The Ge_Si defect in a sheet of SiP (1/32 substitution) was studied in HSEsol, where its calculated widest gap near the Fermi level equals 2.114 eV and its calculated gap between filled and empty levels equals 2.114 eV.
The As_P defect in Ag2PO4 (Fddd) (1/6 substitution) was studied in AM05, where its density of states within about 0.4 eV of the Fermi level equals 0.389 states/eV per atom.
NiSi2 (Fm-3m) was studied in LDA (VWN), where its density of states within about 0.4 eV of the Fermi level equals 0.294 states/eV per atom.
The (010) surface of TaW2Mo (Imm2) (4.5 Å film) was studied in EAM (force field), where its surface energy equals 2.31 J/m².
Within PBEsol+D3(BJ)-ATM, S substituting for P in SrYPt2P2 (P-3m1) (1 in 8) is found to have a density of states within about 0.4 eV of the Fermi level of 0.286 states/eV per atom.
Within PBEsol, the NiAgAl3 (11-20) surface (R3m) (5.7 Å thick layer) is found to have a work function of 4.31 eV.
The V_Te^{×} defect in Pd2AuTe6 (P-31m) (27-atom cell, μ_i = μ_i(pure element)) was studied in SOGGA11 (remark: doubtful: it includes the strain energy of another functional's geometry), where its formation energy equals 2.21 eV.
The As_Se defect (site 3 of 5) in Mo3VSe7Te (Cm) (1/28 substitution) was studied in LDA (remark: doubtful: it includes the strain energy of another functional's geometry), where its substitution energy equals 1.30 eV.
The Al_Zn defect (next to 12 Zn) in PdZn7 (Fm-3m) (1/28 substitution) was studied in BEEF-vdW (remark: doubtful: it includes the strain energy of another functional's geometry), where its substitution energy equals 0.18 eV.
The Au_Cu^{×} defect in RhAuCu4 (F-43m) (24-atom cell, μ_i = μ_i(pure element)) was studied in OFR2 (remark: doubtful: it includes the strain energy of another functional's geometry), where its formation energy equals 0.52 eV.
An isolated sheet of Sn2SSe3 (Cm) (2-layer slab) was studied in rVV10 (remark: doubtful), where its electron affinity equals 5.49 eV.
Within HSE06, the V_Ta^{×} defect in Cr3Si-type Ta3Pt (calculated in a cell of 32 atoms) is found to have a density of states within about 0.4 eV of the Fermi level of 0.624 states/eV per atom.